RPBE + dilute-defect thermodynamics predicts that the nickel silicide NiSi in #62 (0.2 at% Ni above stoichiometry) (remark: the same calculation in r2SCAN missed its lab check on diffusion in compounds; a lower path may exist) has an effective activation energy for Ni vacancy-mediated diffusion along the a axis at 300 °C (formation + migration) of 4.26 eV, a Q_eff ∥ a (300 °C, Ni antisite-vacancy pair, formation + migration) of 1.99 eV and a Q_eff ∥ a (300 °C, Si antisite-vacancy pair, formation + migration) of 7.61 eV.
r²SCAN + dilute-defect thermodynamics gives intermetallic Ni₅Al₃ in #65 (0.2 atomic percent excess aluminum, in the setting with a shorter than b) (remark: this method missed its lab check on diffusion in compounds) an effective activation energy for Ni vacancy-mediated diffusion along the a axis at 300 °C (formation + migration) of 2.34 eV and an E_a,eff(Ni_i, ∥a, 300 °C), formation plus migration of 4.52 eV.
RPBE + dilute-defect thermodynamics predicts that intermetallic Al₃Ni in #62 (0.2 at% Al above stoichiometry) (remark: the same calculation in r2SCAN missed its lab check on diffusion in compounds; a lower path may exist) has an effective activation energy for Ni vacancy-mediated diffusion along the a axis at 300 °C (formation + migration) of 2.38 eV, a Q_eff ∥ a (300 °C, Al antisite-vacancy pair, formation + migration) of 2.65 eV and a Q_eff ∥ a (300 °C, Ni antisite-vacancy pair, formation + migration) of 4.72 eV.